Calculated properties

With HSE06 hybrid DFT, we obtain for a (10-10)-oriented surface of BiGaTeO<sub>6</sub> in No. 149 (BiO<sub>2</sub> termination above Te, from the bulk band edges) an electron affinity (EA) of 2.75 eV. Calculations on a (110)-oriented surface of Sr<sub>2</sub>MgWO<sub>6</sub> (strontium magnesium tungstate) in No. 225 (2 O termination above Sr<sub>2</sub>MgWO<sub>2</sub>, from the bulk band edges) with HSE06 hybrid DFT yield an electron affinity (EA) of 2.75 eV. With HSE06 hybrid DFT, we obtain for a (20-1)-oriented surface of InSb<sub>2</sub>S<sub>4</sub>Cl in No. 12 (S termination above S, 2 Sb (out of Sb<sub>2</sub>Cl) and 2 S, from the bulk band edges) an electron affinity (EA) of 4.25 eV. Calculations on a (31-1)-oriented surface of Y<sub>2</sub>MgMnO<sub>6</sub> in No. 12 (2 O termination above O, from the bulk band edges) with HSE06 hybrid DFT yield an electron affinity (EA) of 3.25 eV.